Computed values

ωB97M-V//ωB97X-D3(BJ) run on dissociative electron attachment to gas-phase MnI₂ yielding I⁻ and MnI (remark: not checked against measurements) finished: reaction threshold energy from thermochemistry at 0 K = 0.34 eV
ωB97M(2)//PBE0-D3(BJ) run on gas-phase reaction Ta(NEt)(OH)3 → Ta(NEt)(OH)2 + OH (remark: not checked against measurements) finished: DH_298 (bond dissociation enthalpy) = 522.3 kJ/mol
PBE0-D3(BJ)//ωB97X-D3(BJ) run on gas-phase ion-pair formation e⁻ + Fe(dmbd) → Fe⁻ + dmbd⁺ + e⁻, dmbd: 2,3-dimethylbutadiene (remark: not checked against measurements) finished: reaction threshold energy from thermochemistry at 0 K = 9.12 eV
optB88-vdW//rev-vdW-DF2 run on reaction Ru(dmbd)(CO)3* + O* → Ru(CO)3* + CH3C(CH2)C(CH2)(CH3)O* on Ru(0001), dmbd: 2,3-dimethylbutadiene (remark: the same calculation in rev-vdW-DF2 missed its lab check; a ligand is bound by another atom than usual; only an estimate, as no saddle converged) finished: reaction barrier referenced to the separately adsorbed reactants = 2.43 eV
HSE06 run on tetragonal ZrO₂, P_Zr (remark: this method missed its lab check) finished: most positive stable charge state = 1 e, minimum stable charge state = -1 e
ωB97M-V//ωB97X-D3(BJ) run on gaseous Si(OMe)2, name: dimethoxosilicon (remark: not checked against measurements) finished: vertical ionization potential = 9.24 eV, adiabatic IP = 8.60 eV
transition-state theory on r2SCAN+rVV10 run on OH-terminated amorphous HfO₂ (6.7 OH nm⁻²), reaction O-H* + MoCl5 → O-MoCl4* + HCl at a full inhibitor layer of butylphosphonic acid (bound by BuPO3H2 + OH* → PC4H10O3* + H2O; 3.3 per nm²), 1.19 nm² supercell, gas pressure 10 Pa (remark: not checked against measurements; a higher saddle may lie on the way; an unconfirmed saddle; one patch of a glass that a learned potential made; with estimated vibrations) finished: Arrhenius parameter Ea for the rate constant from the adsorbed state at 400 °C = 0.69 eV, base-10 logarithm of the Arrhenius A factor for reaction from the adsorbed precursor state in s⁻¹ at 400 °C = 11.8, decadic logarithm of the rate coefficient in s⁻¹ for reaction out of the adsorbed state at 400 °C = 6.6, decadic logarithm of the reverse reaction rate constant, k in s⁻¹, at 400 °C = 9.4, log10 of the fraction of impinging molecules that react at 400 °C = -6.7
HSE06-D3(BJ)//r2SCAN+rVV10 run on clean (112̄0) AlN, reaction AlCH3(g) → AlCH3* (adsorption of a growth species), 1.07 nm² supercell (remark: not checked against measurements) finished: adsorption energy (negative if bound) = -3.19 eV
LC-ωPBE-D3(BJ)/SMD//B3LYP-D4 with no outer waters run on the aqueous equilibrium [Cu(H2O)6]²⁺ + C7H5O2⁻ ⇌ [Cu(C7H5O2)(H2O)5]⁺ + H2O, ligand, in any protonation state: benzoate (remark: the same calculation in ωB97M-V/SMD missed its lab check; the method's mean absolute error on like measurements is 8.8 log units) finished: log stability constant (log₁₀ K) at 25 °C = 9.6
rev-vdW-DF2 run on an adlayer of atomic C on Si-terminated MnP-type RhSi(011) (axes b < a < c), 1.58 nm² cell finished: WF at 0.6 per nm² = 4.93 eV, adsorbate Bader charge, averaged over the adlayer, at 0.6 adsorbates/nm² = -1.67 e, WF at 2.5 per nm² = 5.15 eV, adsorbate Bader charge, averaged over the adlayer, at 2.5 adsorbates/nm² = -1.68 e
CCSD(T)//PBE0-D3(BJ) run on the gas-phase reaction Hf(SiH3)4 → Hf(SiH3)3 + SiH3 (remark: not checked against measurements) finished: DH_298 (bond dissociation enthalpy) = 251.7 kJ/mol
r2SCAN+rVV10 run on originally bare (101̄0) face of wurtzite-type ZnO after uptake of 4.5 HCl molecules per square nanometer, 1.34 nm² surface cell (remark: from a provisional projection) finished: baseline mean ICOHP per surviving O–Zn back bond, prior to modification, surface O that goes on to bond 1 added H = -2.56 eV, final-state average ICOHP of the unbroken back bonds to Zn of surface O atoms having 1 added H neighbors = -1.66 eV
scalar-relativistic CCSD(T) run on isolated neutral Li–Tc atom pair, lowest electronic state found, head-on collision, vs. center-of-mass energy (remark: not checked against measurements) finished: turning-point distance for a collision energy of 1000 eV = 0.3184 Å, turning-point distance for a collision energy of 3000 eV = 0.1842 Å
rev-vdW-DF2 run on BCl2 adsorbed on bare Cu(111), coverage 1.14 per nm², intact (remark: the same calculation in r2SCAN+rVV10 missed its lab check) finished: adsorption energy E_ads (negative = exothermic) = -2.43 eV
RPBE on rescaled PBEsol geometries run on Pt in No. 225, suspended (111)-oriented film, 2.94 nm in thickness,, 13-monolayer film, J ∥ [12̄1], 300 K (remark: not checked against measurements) finished: ballistic conductance per unit width G/W = 65.3 G₀/nm, ballistic conductance per unit area = 1.69 ×10¹⁵ S/m², ratio of ballistic conductance per cross-sectional area to that of the bulk = 0.828, CRTA conductivity divided by the bulk value at identical τ = 0.712
ωB97M-V/SMD//B3LYP-D4 run on the aqueous reaction H2O + Ge(OH)3(OGeF2(OH)) → GeF2(OH)2 + Ge(OH)4, undissociated molecules at 1 mol/L in pure water, no explicit solvent (remark: checked against only a few measurements) finished: ΔG_rxn at 25 °C = -7.5 kJ/mol, electronic energy of reaction = 11.1 kJ/mol
LAK on r2SCAN geometries run on a-InGaZnO₄ at a low density of 4.75 g/cm³, Zn atom (bonded to 3 O; to 4 O without the defect; 2.24 Å from the defect) at an O vacancy (charge 0; the missing O was bonded to 1 In, 1 Ga and 1 Zn; nearest metals Ga at 1.5 Å, In at 1.9 Å, Zn at 2.2 Å, Ga at 3.3 Å and Ga at 3.4 Å) (remark: such values missed their lab check; a learned potential made the glass) finished: ⁶⁷Zn C_Q = 50.8 MHz
LAK + Landauer transport run on P substituting for Al at the Σ3 (112)[11̄0] symmetric tilt grain boundary in CsCl-type RuAl, 1.15 solute atoms/nm² (remark: the same calculation in r2SCAN missed its lab check on pure metals' clean boundaries; the solute hardly binds there; the solute's site lies off the boundary plane; may not be converged) finished: solute-induced increase in specific grain boundary resistance = 0.002 fΩ m², resistance–area product (RA) = 0.699 fΩ m², mean electron reflection probability = 48.8 %, Landauer conductance per unit area = 0.6983 ×10¹⁵ S/m²
PBEsol run on ZrO₂:Ba (Pca2₁, 3.12% cation-site substitution, 1.56% of O sites vacant for charge balance), (001) film, -2% biaxial strain, Zr₃₁BaO₆₃ SQS cell, single domain, axis 1 = long axis, axis 3 ∥ P (fluorite reference) (remark: not checked against measurements) finished: elastic modulus C11 = 404 GPa, elastic modulus C22 = 341 GPa, elastic modulus C33 = 365 GPa, elastic modulus C23 = 130 GPa, elastic modulus C13 = 128 GPa, elastic modulus C12 = 177 GPa
r2SCAN+rVV10//rev-vdW-DF2 run on Al(CH₃)ClF adsorbed on the Al/Rh-terminated RhAl(110) surface (remark: the same calculation in rev-vdW-DF2 missed its lab check; some starts fell apart, so it may be short-lived) finished: E_ads (negative if bound) = -2.15 eV, energy of formation from Al(s), CH₄(g), HCl(g), HF(g) and H₂(g) = -3.94 eV
rev-vdW-DF2 run on *CH₃CH → *CH₂CH + *H on CoSi₂(111) (Si-terminated) finished: C-H bond length in the transition state (breaking bond) = 1.57 Å, absolute value of the transition-state imaginary frequency, frozen slab = 509 cm-1, q_Bader(ads) at the TS = -0.90 e, ZPVE correction to the forward barrier height = -0.13 eV
RPBE on r2SCAN geometries run on V2N in P-31m, Cu on N's site, the lowest of the inequivalent sites (remark: not checked against measurements) finished: solution energy of Cu relative to bulk Cu and N₂ = 6.08 eV
PBEsol run on rutile cell of 8 TiO₂ formula units in which silicon replaces 1 of the titanium atoms, coherent (110) epitaxy on MoO₂, film symmetry Cm, indexed on the ideal rutile cell with a ≤ b (remark: not checked against measurements; for one orientation of the dopants; the cell is polar, so this may be a frozen ferroelectric's response; undoped rutile TiO2 comes out much too soft; includes local shifts around the defects) finished: ionic contribution to the polarization based on formal charges = 2.5 μC/cm²
ωB97X-D3(BJ) run on gaseous GaCl2(OH2), name: aquadichlorogallium finished: Ga partial atomic charge (Hirshfeld) = 0.33 e, Hirshfeld (stockholder) charge of each Cl atom = -0.27 e, Hirshfeld charge on the aqua ligand = 0.21 e, Hirshfeld spin population ρ_spin(Ga) = 0.72, Hirshfeld spin population ρ_spin of each Cl = 0.12, Hirshfeld spin population on the aqua ligand = 0.04